Simulation summary

Task: estimate the ωB97X-D3(BJ) result for the bimolecular gas-phase addition step Si2H6 + MoOCl3 → Mo(SiH3O)(SiH3)Cl3.
Answer: internuclear distance R(Si–Si) of the broken bond in the product structure 5.32 Å, Mayer BO of the ruptured Si-Si bond at the product geometry 0.00, d(Mo–Si) of the new bond in the product 2.53 Å, Mayer bond order of the new Mo-Si bond in the product 0.92, d(Si–O) of the new bond in the product 1.68 Å and Mayer bond order of the new Si-O bond in the product 0.92

Task: estimate the B3LYP-D4/C-PCM result for the first transition state in the aqueous cleavage of the Si-Si bond of SiH2(NH2)-SiH3 (a cluster model of silicon-rich nitride) by HF (3 further explicit waters, etchant at 1 mol/L, associative path; at this point: Si-F forms).
Answer: Si–Si(leaving group) distance 2.336 Å, magnitude of the imaginary vibrational frequency 77 cm^-1, length of the forming Si–F bond 2.293 Å and angle θ between the incipient bond and the bond to the leaving group (LG) 76 °

Q: What does ωB97X-D3(BJ) give for the reactant complex of the gas-phase oxidative addition Ru(Me-amd)2(CO) + Si2H6 → Ru(Me-amd)2(SiH3)2(CO) (singlet; Me-amd: N,N'-dimethylacetamidinate)?
A: The Si···Si separation for the bond broken by the reaction is 2.33 Å, the Mayer bond order of the silicon–silicon bond that breaks during the reaction is 0.94, the Ru–Si distance for the shorter bond formed in the reaction is 2.43 Å, the Ru–Si bond order (Mayer) for the shorter of the bonds formed in the reaction is 0.65, the Ru···Si separation for the longer bond made in the reaction is 3.91 Å and the Ru-Si Mayer index, longer of the reaction's new bonds is 0.00.

Task: estimate the B3LYP-D4/C-PCM result for the second intermediate in the aqueous cleavage of the Si-Si bond of SiH2(NH2)-SiH3 (a cluster model of silicon-rich nitride) by water (3 further explicit waters, in pure water, associative path; at this point: with the bond broken and a new group on the center).
Answer: Si–Si(leaving group) distance 4.149 Å, d(Si–O) of the new bond 1.618 Å and angle between the newly formed bond and the leaving-group bond 44 °

Task: estimate the B3LYP-D4/C-PCM result for the first intermediate in the aqueous cleavage of the Si-Si bond of Si(SiH3)2(OH)-SiH3 (a cluster model of silicon) by OH⁻ (4 further explicit waters, etchant at 1 mol/L, associative path; at this point: adduct).
Answer: Si–Si(leaving group) distance 2.355 Å

Q: What does B3LYP-D4/C-PCM give for the third intermediate in the aqueous cleavage of the Si-Si bond of SiF3-SiF3 (a cluster model of silicon) by F⁻ (3 further explicit waters, etchant at 1 mol/L, associative path; at this point: with the bond broken and a new group on the center)?
A: The Si–Si(leaving group) distance is 5.454 Å, the d(Si–O) of the new bond is 1.707 Å and the angle between the newly formed bond and the leaving-group bond is 43 °.

Q: What does B3LYP-D4/C-PCM give for the first transition state in the aqueous cleavage of the Si-Si bond of SiH2(NH2)-SiH3 (a cluster model of silicon-rich nitride) by F⁻ (3 further explicit waters, etchant at 1 mol/L, associative path; at this point: Si-F forms)?
A: The Si–Si(leaving group) distance is 2.397 Å, the magnitude of the imaginary vibrational frequency is 109 cm^-1, the length of the forming Si–F bond is 2.181 Å and the angle θ between the incipient bond and the bond to the leaving group (LG) is 178 °.

Q: What does B3LYP-D4/C-PCM give for the intermediate in the aqueous oxidation of the Si-Si bond of SiH(SiH3)(OH)-SiH3 (a cluster model of silicon) by H2O2 with NH3 (3 further explicit waters, etchant at 1 mol/L, its parts already together, multistep oxidation; at this point: adduct)?
A: The Si–Si(leaving group) distance is 2.378 Å.

Q: What does B3LYP-D4/C-PCM give for the second transition state in the aqueous cleavage of the Si-Si bond of SiH2(SiH3)-SiH3 (a cluster model of silicon) by HF2⁻ (2 further explicit waters, etchant at 1 mol/L, associative path; at this point: Si-Si breaks)?
A: The Si–Si(leaving group) distance is 2.652 Å and the magnitude of the imaginary vibrational frequency is 109 cm^-1.

Task: estimate the B3LYP-D4/C-PCM result for the intermediate in the aqueous cleavage of the Si-Si bond of Si(SiH3)(OH)2-SiH3 (a cluster model of silicon) by HF (4 further explicit waters, etchant at 1 mol/L, associative path; at this point: adduct).
Answer: Si–Si(leaving group) distance 2.359 Å, d(Si–F) of the new bond 1.789 Å and angle between the newly formed bond and the leaving-group bond 87 °

Task: estimate the B3LYP-D4/C-PCM result for the first intermediate in the aqueous cleavage of the Si-Si bond of SiF3-SiH2CH3 (a cluster model of carbon-doped silicon) by OH⁻ (3 further explicit waters, etchant at 1 mol/L, associative path; at this point: adduct).
Answer: Si–Si(leaving group) distance 2.345 Å, d(Si–O) of the new bond 1.688 Å and angle between the newly formed bond and the leaving-group bond 125 °

Task: estimate the B3LYP-D4/C-PCM result for the first intermediate in the aqueous cleavage of the Si-Si bond of Si(SiH3)(OH)2-SiH3 (a cluster model of silicon) by HF (6 further explicit waters, etchant at 1 mol/L, associative path; at this point: adduct).
Answer: Si–Si(leaving group) distance 2.359 Å, d(Si–F) of the new bond 1.795 Å and angle between the newly formed bond and the leaving-group bond 87 °

Q: What does B3LYP-D4/C-PCM give for the intermediate in the aqueous cleavage of the Si-Si bond of Si(SiH3)F2-SiH3 (a cluster model of silicon) by OH⁻ (4 further explicit waters, etchant at 1 mol/L, associative path; at this point: adduct)?
A: The Si–Si(leaving group) distance is 2.360 Å, the d(Si–O) of the new bond is 1.690 Å and the angle between the newly formed bond and the leaving-group bond is 119 °.

Q: What does B3LYP-D4/C-PCM give for the second transition state in the aqueous cleavage of the Si-Si bond of SiH2F-SiH3 (a cluster model of silicon) by acid hydrolysis with H3O⁺ (3 further explicit waters, etchant at 1 mol/L, associative path; at this point: Si-Si breaks and 2 H transfers)?
A: The Si–Si(leaving group) distance is 2.887 Å and the magnitude of the imaginary vibrational frequency is 148 cm^-1.